Calculated properties

- GeSi11 in P3m1, neutral missing silicon atom (VSi) (site 1 of 11), in the silicon-rich limit, using a cell of 48 atoms: SevenNet-0 (machine-learned potential) ΔEf 2.40 eV
- ZnCdMg4O6 in P2/m, neutral missing oxygen atom (VO) (site 3 of 4), 24-atom cell, chemical potentials of the pure elements: MACE-MPA-0 (machine-learned potential) ΔEf 7.16 eV
- Hf3TaSe7Te in P3m1, neutral Se vacancy (site 7 of 7), 36-atom cell, from the pure elements: rev-vdW-DF2 (remark: doubtful: it includes the strain energy of another functional's geometry) ΔEf 3.92 eV
- AlGaN2 in C222, neutral gallium on the aluminum site (GaAl), in-plane biaxial strain of -1.5%, (110) orientation (pseudocubic {100}), 32-atom simulation cell, elemental phases as reference: MACE-MPA-0 (machine-learned potential) ΔEf 1.90 eV